According to LDA, HfZrTiTe3S3 (P1, No. 1) (remark: doubtful: it includes the strain energy of another functional's geometry) has a mixing energy relative to HfZrTiS6 and HfZrTiTe6 in the P312 structure of 14.86 meV per atom.